DFT results

| Compound | Symmetry | Theory | Result |
|---|---|---|---|
| Ca3(AsO4)2 | C2/m | r2SCAN | average net Bader charge per Ca atom 1.64 e; average net Bader charge per As atom 2.81 e; average net Bader charge per O atom -1.32 e |
| C25H30Ag2B2F8N10O2 | P1 | r²SCAN+rVV10 | average net Bader charge per Ag atom 0.69 e; average net Bader charge per B atom 2.52 e; average net Bader charge per C atom 0.41 e; average net Bader charge per O atom -1.17 e; average net Bader charge per N atom -1.12 e; average net Bader charge per H atom 0.13 e |